Simulation summary

Formula; Space group; System; Theory; Remark; Result
pair of neutral Ar and Hf atoms in vacuum; -; most stable electronic state found, E = 0 for the dissociated atoms; scalar-relativistic PBE0; "not checked against measurements; lacks spin-orbit coupling, which matters here"; "interaction energy (1 Å apart) 141.2 eV; interaction energy (1.1 Å apart) 94.10 eV; interaction energy (1.2 Å apart) 63.07 eV; interaction energy (1.3 Å apart) 43.03 eV; interaction energy (1.4 Å apart) 29.66 eV; interaction energy (1.5 Å apart) 20.55 eV"
alpha-Ti; -; Au_Ti–V_Ti center, lowest-energy structure on the migration pathway; RPBE; "a rival form or path lies close; the same calculation in PBEsol missed its lab check"; relaxation volume -8.0 Å³
amorphous Ga-Zn oxide (Ga:Zn = 1:1); -; "Zn atom (neighbours O at 1.85 and 2.04 Å; nearest metal Ga at 2.76 Å; 2.39 Å from the defect) with the most spin in its sphere at an O vacancy holding one H (charge 0; as H on metal; the missing O was bonded to 2 Ga and 1 Zn; nearest metals Ga at 1.8 Å, Ga at 2.0 Å, Zn at 2.4 Å, Ga at 3.6 Å and Ga at 3.7 Å)"; HSE06 on r2SCAN geometries; "not checked against measurements; a learned potential made the glass; the isotropic part lacks core polarization; this form is never the stable one in HSE06"; "isotropic ⁶⁷Zn hyperfine coupling 692 MHz; principal ⁶⁷Zn hyperfine value (smallest in size) 680 MHz; principal ⁶⁷Zn hyperfine value (middle in size) 681 MHz; principal ⁶⁷Zn hyperfine value (largest in size) 715 MHz"
B at the Σ5 (310)[001] symmetric tilt grain boundary in bcc Mo; -; one solute atom per 0.78 nm²; DFT-PBEsol; only its sign in r2SCAN was checked against measurements; Rice-Wang change in the work of separation per solute atom (negative if embrittling) (solute at its most stable site on either fracture surface) 0.54 eV
gaseous GeH3Cl; -; name: chlorogermane; B2GP-PLYP-D3(BJ)//ωB97X-D3(BJ); not checked against measurements; "adiabatic ionization energy 10.98 eV; adiabatic electron affinity 0.08 eV; anion vertical detachment energy 2.10 eV"
ML SnS (SnS structure); -; at -2% strain along the zigzag axis with the other axis held, uniform polarization reversal at fixed lattice, s is the path length over all atoms; r2SCAN+rVV10; not checked against measurements; "polar displacement of the metals along the armchair axis at s = 0.14 Å 0.34 Å; polar displacement of the metals along the armchair axis at s = 0.26 Å 0.25 Å; polar displacement of the metals along the armchair axis at s = 0.41 Å 0.13 Å; polar displacement of the metals along the armchair axis at s = 0.55 Å 0.05 Å; polar displacement of the metals along the armchair axis at s = 0.71 Å 0.00 Å"
amorphous TiO2; -; reaction Ti-O + H2O → Ti-OH + H-O of one molecule with one Ti-O bond, mean over 3 typical bonds; r2SCAN on r2SCAN+rVV10 geometries; "barely checked against measurements; a learned potential made the glass; probably about 0.2 eV too low, to judge by coupled cluster on molecules; the search is unsure in glasses with a metal; at some sites the attacked bond doesn't fully break; at some sites a higher saddle may lie on the way"; transition-state energy (relative to the free gas and the empty glass) 1.39 eV
diamond cubic Si; Fd-3m; K on Si's site; hybrid DFT (HSE06); "a charge may not be stable; a further charge may be stable"; highest stable charge 1 e
reaction of adsorbed cyclo[C(CH2CH2)CHCHCHCHCH] with adsorbed O to adsorbed cyclo[C(CHCH2)CHCHCHCHCH] and OH on Ru(10-15); -; -; rev-vdW-DF2; "this method missed its lab check; a lower path, on which other bonds change too, may exist"; activation barrier from the separately adsorbed reactants 1.52 eV
Si–Ge bond cleavage in SiH(GeH3)2-GeH3 (a cluster model of SiGe) by F⁻ in aqueous solution; -; associative pathway, 3 additional explicit waters, etchant concentration 1 mol/L; r2SCAN-D4/SMD//B3LYP-D4; "this method missed its lab check; the change with temperature is unreliable; ωB97M-V's barriers for Ge and SiGe are far above those from measured etch rates"; log10 of the Eyring rate per bond in s⁻¹ (80 °C, 1 mol/L of etchant) -1.8
a-InGaZnO (In:Ga:Zn = 1:1:4); -; "O atom (of those within 4 Å) whose 1s level changes most at an O vacancy holding one H (charge -1; with two electrons trapped on metals)"; r2SCAN ΔSCF; "not checked against measurements; a learned potential made the glass; without the cell's charged background, about 0.2 eV higher per unit of positive charge; most sites may ionize in a larger cell; some sites include a lasting rearrangement of the glass; most sites are probably less stable than at charge +1"; "core-level O 1s binding-energy shift (relative to its element's mean in the defect-free film, mean over 12 sites) -0.48 eV; core-level O 1s binding-energy shift (relative to its element's mean in the defect-free film, lowest of 12 sites) -1.39 eV; core-level O 1s binding-energy shift (relative to its element's mean in the defect-free film, highest of 12 sites) 0.37 eV"
gaseous GaMe3(SMe2); -; name: (dimethyl sulfide)trimethylgallium; ωB97M-V without VV10//ωB97X-D3(BJ); not checked against measurements; mean static electronic polarizability 17.5 Å³
gaseous Rh(py); -; name: (pyridine)rhodium; ωB97M-V//ωB97X-D3(BJ); not checked against measurements; adiabatic electron affinity (the anion is rearranged) 0.46 eV
adsorbed carbon atom on HfSi(210) with Si termination (unit cell with b < c < a); -; -; r2SCAN+rVV10//rev-vdW-DF2; "the same calculation in rev-vdW-DF2 missed its lab check; the surface itself rearranges"; formation energy (against CH4(g) and H2(g)) 2.59 eV
intermediate in the aqueous cleavage of the Al-Sb bond of Al(OH)2(H2O)-SbH2 (a cluster model of AlSb) by water; -; "3 further explicit waters, in pure water, hydrolysis; at this point: with the bond broken and no new group other than water on the metal"; ωB97M-V/SMD//B3LYP-D4; -; "Al-Sb Wiberg bond order (bond to the leaving group) 0.05; intrinsic atomic orbital charge on the central Al 1.60 e; intrinsic atomic orbital charge on the leaving Sb -0.49 e"
overlayer of CN on Si-terminated TiSi(210) (b < c < a setting); -; surface cell area 0.97 nm²; RPBE//rev-vdW-DF2; "not checked against measurements; lies above a mixture of thinner and denser layers in rev-vdW-DF2"; mean formation energy per adsorbate (10.3 per nm², against CH4(g), NH3(g) and H2(g)) 3.46 eV
RhSi; Pnma, orthorhombic; point defect B_i; r2SCAN + defect scattering theory; "not checked against measurements; only the initial slope, as a whole at.% may add far less; may not be converged with the cell's size"; "residual resistivity in the dilute limit (averaged over directions) 130 μΩ cm per at.%; residual resistivity in the dilute limit (along a) 268 μΩ cm per at.%; residual resistivity in the dilute limit (along b) 39.5 μΩ cm per at.%; residual resistivity in the dilute limit (along c) 83.5 μΩ cm per at.%"
Si dangling bond (backed by three N) near the interface of SiO2 on Si3N4; -; 2.0 Å into the amorphous Si3N4 from interface 1, total charge 0, reaction: Si-H → bare Si + H on a nearby anion; HISS + transition-state theory with a kT/h prefactor; "one path at one site in one model; not checked against measurements"; "log10 of the zero-point-corrected forward rate per second (at 125 °C) -32.3; log10 of the zero-point-corrected forward rate per second (at 400 °C) -13.6"
bare C54-TiSi2(001) slab; -; "reaction Ru(acac)2(CO)2 → Ru(acac)(CO)2* + acac* (with further changes of bonds; Ru(acac)2(CO)2 = bis(acetylacetonato)dicarbonylruthenium), surface cell area 1.57 nm², p = 10 Pa"; transition-state theory on r2SCAN+rVV10; "this method missed its lab check on sticking probabilities; a higher saddle may lie on the way; a lower, reacted state exists; crowded by its periodic images; includes a rearrangement of the surface; other bonds change too; the adsorbed molecule has a nearly broken bond; the slab has a lower form"; "Arrhenius activation energy of the reaction from the adsorbed state (250 °C) 1.27 eV; log10 of the prefactor of the reaction from the adsorbed state in s⁻¹ (250 °C) 14.9; log10 of the rate constant of the reaction from the adsorbed state in s⁻¹ (250 °C) 2.7; log10 of the forward rate per site in s⁻¹, ignoring the reverse reaction (250 °C) 2.7"
one Si atom on free-standing graphene with a divacancy; -; -; r2SCAN+rVV10; r2SCAN+rVV10 missed the one such barrier measured; energy relative to the free atom (at the transition state for passing through) -2.59 eV
gas-phase dissociation Si2Me6⁺ → SiMe2(SiMe3)⁺ + CH3; -; -; ωB97M-V//ωB97X-D3(BJ); not checked against measurements; dissociation energy at 0 K 1.96 eV
TaSi2; P6_222, hexagonal; Li solute, Δμi ≤ 0 and vacancy E_f ≥ 0 as the only bounds on the rich limits, no limits from other compounds; RPBE on r2SCAN geometries; "the same calculation in r2SCAN missed its lab check; this route is in doubt"; "equilibrium activation energy of diffusion by Si vacancies, from its most stable site (Ta-rich) 1.90 eV; equilibrium activation energy of diffusion by Si vacancies, from its most stable site (Si-rich) 2.64 eV"
methylated amorphous SiO2 with 2.8 Si-CH3/nm² and 1.4 OH/nm² (model of SiOCH); -; reaction O-H* + SiMe(NMe2)3 → O-SiMe(NMe2)2* + HNMe2 (SiMe(NMe2)3 = tris(dimethylamino)(methyl)silane), 1.45 nm² supercell; rev-vdW-DF2//r2SCAN+rVV10; "not checked against measurements; one patch of a glass that a learned potential made; the slab may have a lower form"; "reaction energy (from the separated reactants to the adsorbed products) -1.40 eV; reaction energy (from the separated reactants to the separated products) -1.06 eV; desorption energy of the gaseous product 0.34 eV"
amorphous Si36N22C28H54 (SiCN:H, [H] = 39 at.%); -; reaction Si-C + HCl → Si-Cl + H-C of one molecule with one Si-C bond, at one 1.92 Å Si–C linkage selected for a low-energy saddle point, target Si bonded to 2 N and 2 C, leaving C to 1 H and 3 Si, with Si–C–X angles of 93°, 102° and 146°; r2SCAN+rVV10; "barely checked against measurements; the glass is a bond-switching model; probably about 0.2 eV too low, to judge by coupled cluster on molecules; the highest of 2 saddles"; "transition-state energy (relative to the free gas and the empty glass) -0.07 eV; activation barrier (from the molecule's lowest state beside the bond) 0.28 eV"
bare a-InGaZnO4; -; Cl atom (bonded to Ga of the surface) of reacted SiHCl3 (split into Cl2HSi (on O and Zn) and Cl (on Ga)), θ = 0.86 nm⁻²; r2SCAN on r2SCAN+rVV10 geometries; "one small patch, and a learned potential made the glass; other products may be lower"; "Bader charge of Cl (ground state) -0.58 e; Bader charge of Cl (with the core hole, counting its charge) 0.12 e; adsorbate's gain of Bader electrons with the core hole (which overstates the charge transfer) 0.27"
gaseous TaFCl4; -; name: tetrachlorofluorotantalum; ωB97M-V//ωB97X-D3(BJ); -; "Cl 3p share of the orbital emptied by vertical ionization 99 %; root-mean-square radius of the orbital emptied by vertical ionization 2.0 Å"
In-Ga-O in the amorphous phase (In:Ga at. ratio 2:1); -; "In atom (bonded to 6 O; to 7 O without the defect; 2.39 Å from the defect) at an O vacancy (charge +2; the missing O was bonded to 3 In and 1 Ga; nearest metals Ga at 2.1 Å, In at 2.4 Å, In at 2.6 Å, Ga at 3.2 Å and In at 3.3 Å)"; HSE06 on r2SCAN geometries; "such values missed their lab check, which had only other elements; a learned potential made the glass"; quadrupole coupling C_Q of ¹¹⁵In 213 MHz
gaseous AlMe2(Me-amd); -; name: (N,N'-dimethylacetamidinato)dimethylaluminium; PBE0-D3(BJ)//ωB97X-D3(BJ); "not checked against measurements; the ion is at best metastable"; anion vertical detachment energy 0.49 eV
the Σ3 (331)/(5 5 11)[1-10] asymmetric tilt grain boundary in fcc Al; -; -; DFT (r2SCAN); not checked against measurements; "work of separation to the crystal's plain, relaxed faces 1.90 J/m²; work of cleaving the perfect crystal on the boundary's planes 2.18 J/m²"
free-standing HfO2 slab (parent phase: monoclinic P21/c, orientation: (001), cation layers: 2); -; before adsorption; r2SCAN+rVV10; "not checked against measurements; it may have no barrier to the lower form; only metastable"; "effective coordination number in cation layer 1 (counted from the face with the higher vacuum level) 5.0; effective coordination number in cation layer 2 (counted from the face with the higher vacuum level) 4.8"
the gas-phase ion-pair formation e⁻ + GeMe2Et → GeMe2⁻ + C2H5⁺ + e⁻; -; -; PBE0-D3(BJ)//ωB97X-D3(BJ); not checked against measurements; thermochemical threshold energy at 0 K 9.52 eV
heavily In-doped 4H-SiC (P6_3mc) with 6.25% substitution on the C sublattice (3.0×10²¹ cm⁻³); -; neutral dopant in a periodic supercell, hexagonal site with 4 Si neighbors, undoped r2SCAN lattice parameters, 3m site symmetry, without SOC; TASK on r2SCAN geometries; "not checked against measurements; another form is close in energy, and other methods may prefer it"; "band velocity relative to the undoped band's (corrected for the array's band folding, valence band, at the level that one hole per dopant would reach) 0.74; spectral weight kept by the unfolded band (valence band, at the level that one hole per dopant would reach) 64 %; share of the band on In (valence band, at the level that one hole per dopant would reach) 0.3 %; share of the band on the replaced atom before doping (valence band, at the level that one hole per dopant would reach) 4.6 %"